Simulation summary

formula, theory, interface energy [J/m²]
V contact on Si (001), r²SCAN, 0.13
V2AlC contact on InGaP2 (110), r²SCAN, 0.61
Ni2Si contact on AlN (0001), r²SCAN, 2.52
Hf2Ga3 on SiGe(001), r²SCAN, 0.82
TiC contact on 6H-SiC (000-1), r²SCAN, 1.13
Ca2N contact on β-Ga2O3 (010), r²SCAN, -2.28
WSi2 on BAs(001), r²SCAN, 1.45
TiSi on GaAs(001), r²SCAN, 0.95
TaB contact on β-Ga2O3 (010), r²SCAN, 1.45
Ti contact on In2AsP (110), r²SCAN, -1.66
NbAu2 contact on ZnSe (001), r²SCAN, 1.11
Sc on F-terminated diamond(001), r²SCAN, -3.01
ZrC on Ga2AsP(001), r²SCAN, 0.04
Ti3Cu4 contact on ZnSe (001), r²SCAN, -0.23
"Ti5Si3 on Si(001), with segregated In", r²SCAN, 1.05
Ni2P contact on 4H-SiC (000-1), r²SCAN, 1.42
YCu5 contact on 6H-SiC (000-1), r²SCAN, 1.25
"ScSi contact on Si (001), with Sb segregated at the interface", r²SCAN, 1.09
La5Si3 on diamond(001), r²SCAN, 3.45
ZrPt3 contact on SiGe (110), r²SCAN, 0.32
"ScSi contact on Si (001), with Mg segregated at the interface", r²SCAN, 0.99
"TaSi2 contact on Si (111), with Ge segregated at the interface", r²SCAN, 1.81
ScGa2 contact on CdTe (001), r²SCAN, 0.32
"TaSi2 contact on Si (110), with Pd segregated at the interface", r²SCAN, 1.21